Calculated properties

When the Ti-O bond cleavage of cluster Ti(OH)3-OTi(OH)3 (modelling TiO2) by aqueous oxalic acid (explicit solvation by 3 further H2O, 1 mol dm⁻³ etchant, mechanism in which the metal first coordinates the new ligand) is calculated with B3LYP-D4/C-PCM (remark: this method missed its lab check; the metal has fewer neighbors than in many solids, so may react far more easily than its film; the metal may hold too few waters; ωB97M-V's barriers on metals are below measured ones; forms with a further bridge, which can be much lower, were left out), the Gibbs free energy rise ΔG (25 °C, between the two barrier-defining points of ωB97M-V) is 53.5 kJ/mol.

When a substitutional S impurity at the O site (S_{O}) in monoclinic ZrO2 (P21/c) (charge -1, spin 1/2, on the O site with 3 Zr at a mean 2.09 Å, about C1 symmetry, nucleus: Zr with 7 O at 2.07 to 2.28 Å, 3.17 Å from the atom with the most spin) is calculated with r2SCAN on HSE06 geometries, the integrated spin magnetization in the atom's Voronoi volume is 0.164 electrons.